Calculated properties

HSE06+SOC gives W2MoS6 [P3m1, no. 156] a undoped carriers of each sign (600 K) of 1.4e+14 per cm³.
GW (G0W0@r2SCAN) gives magnesium metavanadate (MgV2O6) [C2/c, no. 15] a theoretical least direct gap of 5.05 eV.
r2SCAN+rVV10 predicts that HgCd2Se2S [Cmc21, no. 36] has a field gradient Vzz (Hg) of -3.12 ×10²¹ V/m², a field gradient's asymmetry (Hg) of 0.94, a quadrupole coupling size (Hg) of 29.2 MHz and a highest NQR line (Hg) of 16.6 MHz.
HSE06+SOC gives Cu3AsO4 [I-42m] a undoped Seebeck coefficient (a, 300 K) of -527 μV/K, a undoped Seebeck coefficient (a, 600 K) of -271 μV/K, a undoped Seebeck coefficient (a, 900 K) of -196 μV/K, a undoped Seebeck coefficient (c, 300 K) of -588 μV/K, a undoped Seebeck coefficient (c, 600 K) of -305 μV/K and a undoped Seebeck coefficient (c, 900 K) of -217 μV/K.
r2SCAN+SOC gives Nb4FeNi [P4/mcc, no. 124] an orbital moments (spins along a, Fe) of 0.039 μB.
DD-RSH-CAM predicts that the germanium self-interstitial in rhombohedral germanium(II) telluride has a transition level above valence band (+2/0) of 0.12 eV, a transition level below conduction band (+2/0) of 0.44 eV, a transition level above valence band (0/-1) of 0.47 eV and a transition level below conduction band (0/-1) of 0.09 eV.
r2SCAN with HSE06 band edges gives Sc on Hf's site in Na5Hf2F13 [C2/m] (in the growth that favours it most) (remark: further charges may be stable) a formation energy with Fermi level at valence band top (charge +1) of 1.01 eV, a formation energy with Fermi level at valence band top (charge 0) of 0.05 eV and a formation energy with Fermi level at valence band top (charge -1) of 3.53 eV.
r2SCAN+SOC predicts that GeAs4Te7 [P-3m1] (remark: The undoped crystal's own electrons and holes change the coefficient by 10 μV/K or more up to 10¹⁸ per cm³ at 300 K, up to 10¹⁹ at 600 K and up to 10²⁰ at 900 K, and the second set's often at heavier doping and lower temperature too. Those values, of which some even have their sign reversed, hang on the gap, and on giving electrons and holes the same relaxation time. r2SCAN usually makes a gap too narrow) has a undoped conductivity over relaxation time (600 K) of 1.7 ×10¹⁸ per Ω m s and a undoped conductivity over relaxation time (900 K) of 5.1 ×10¹⁸ per Ω m s.
r2SCAN+SOC gives KFeIrO6 [C2, no. 5] an orbital moments (spins along [104], Fe) of -0.010 μB, an orbital moments (spins along [104], Ir) of -0.076 μB, an orbital moments (spins along b, Fe) of 0.001 μB and an orbital moments (spins along b, Ir) of -0.063 μB.
r2SCAN gives FeCoPt6 [P4/mmm] a field gradient's asymmetry (Co) of 0.57.
r2SCAN predicts that Ca6ON2F3 [C2/m, no. 12] has a nearest neighbours (Ca–F) of 2.33 Å, a nearest neighbours (Ca–O) of 2.38 Å and a nearest neighbours (Ca–N) of 2.39 Å.
r2SCAN+rVV10 with HSE06 band edges predicts that 1L-BiOI on a NiAl (110) electrode (remark: this method failed a lab check: a barrier's change between two contacts, against spectra) has an electron barrier of -0.281 eV.
r2SCAN+rVV10 gives Y6RhTe2 [Pnma, no. 62] a field gradient Vzz (Rh) of 10.4 ×10²¹ V/m² and a field gradient's asymmetry (Rh) of 0.45.
r2SCAN+SOC gives NiRhCu [P3m1, no. 156] a magnetic anisotropy constant of 0.66 MJ/m³.
r2SCAN+SOC gives Co6NiPd [C2/m, no. 12] an orbital moments (spins along b, Pd) of 0.024 μB, an orbital moments (spins along [0.14 0 1], Ni) of 0.040 μB and an orbital moments (spins along [0.14 0 1], Pd) of 0.023 μB.
r2SCAN+rVV10 gives R-3m SrZrN2(10-14) on C2221 Y3TaO7(110) an interface dipole of -0.79 eV.
r2SCAN with HSE06 band edges gives the selenium self-interstitial in ordered MgSe0.5S0.5 [R-3m, no. 166] (under the most favorable growth conditions for the defect) (remark: further charges may be stable) a formation energy with Fermi level at valence band top (charge 0) of 2.08 eV, a formation energy with Fermi level at valence band top (charge -1) of 5.37 eV and a formation energy with Fermi level at valence band top (charge -2) of 8.35 eV.
r2SCAN gives Hf2NiIr [P21/m, no. 11] a quadrupole coupling size (Ir) of 494 MHz and a highest NQR line (Ir) of 247 MHz.
HSE06+SOC predicts that p-type carriers in tr3-calcium disilicide has a Seebeck coefficient at 900 K (doping 1e+18 per cm³) of -55 μV/K, a Seebeck coefficient at 900 K (doping 1e+19 per cm³) of -55 μV/K, a Seebeck coefficient at 900 K (doping 1e+20 per cm³) of -50 μV/K and a Seebeck coefficient at 900 K (doping 1e+21 per cm³) of 16 μV/K.
r2SCAN+SOC gives Cr2Ni9Rh [P4/mmm, no. 123] an orbital moments (spins along c, Cr) of 0.005 μB, an orbital moments (spins along c, Rh) of 0.077 μB, an orbital moments (spins along a, Cr) of 0.008 μB and an orbital moments (spins along a, Rh) of 0.091 μB.
r2SCAN gives the 193Ir Mössbauer resonance in Ca2RhIr3 [R-3m, no. 166] a quadrupole splitting (Ir) of -2.35 mm/s, a field gradient Vzz (Ir) of -14.9 ×10²¹ V/m² and a field gradient's asymmetry (Ir) of 0.41.
r2SCAN gives Ba2YFeO5 [Cmc21] a slowest magnon speed of 0.25 km/s.
r2SCAN gives YMnIrGe2 [I-4m2, no. 119] a field gradient Vzz (Mn) of 0.93 ×10²¹ V/m².
r2SCAN with HSE06 band edges predicts that a carbon atom occupying an oxygen lattice site in beta-tellurium(VI) oxide (atomic chemical potentials pinned by the products of host decomposition) has a formation energy with Fermi level at valence band top (charge +2) of 1.81 eV.
HSE06+SOC predicts that p-type carriers in Bi2Ge2Se5 [P-3m1, no. 164] has a highest power factor over relaxation time (with a coefficient of at least 100 microvolt per K, 300 K) of 22 ×10¹⁰ W/(m K² s).
r2SCAN predicts that Co3GaAl2 [P4/mmm, no. 123] has a permittivity at 633 nm (ε1) of 1.9.
r2SCAN predicts that the 193Ir Mössbauer resonance in W2Rh3Ir3 [P-6m2, no. 187] has a quadrupole splitting (Ir) of -0.62 mm/s, a field gradient Vzz (Ir) of -3.53 ×10²¹ V/m² and a field gradient's asymmetry (Ir) of 0.94.
r2SCAN+rVV10 gives Ba2RhIrSi2 [P-4m2, no. 115] a magnetic moment of 0.00 μB per atom.
HSE06+SOC predicts that Ba4BiSbO [I4mm, no. 107] has a undoped conductivity over relaxation time (a, 300 K) of 1.9e-06 ×10¹⁸ per Ω m s and a undoped conductivity over relaxation time (c, 300 K) of 2.7e-07 ×10¹⁸ per Ω m s.
r2SCAN predicts that LiMnTeO6 [P312] has a spin wave stiffness of 520 meV Å² and an exchange stiffness of 4.3 pJ/m.
r2SCAN with HSE06 band edges gives a missing aluminum atom in rhombohedral BiAlO3 [R3c, no. 161] (under the most favorable growth conditions for the defect) a formation energy with Fermi level at valence band top (charge +1) of 3.54 eV.
r2SCAN+SOC predicts that CuAl2-type iron hemiboride has an orbital moments (spins along c, Fe) of 0.062 μB, an orbital moments (spins along c, B) of -0.002 μB and an orbital moments (spins along a, B) of -0.002 μB.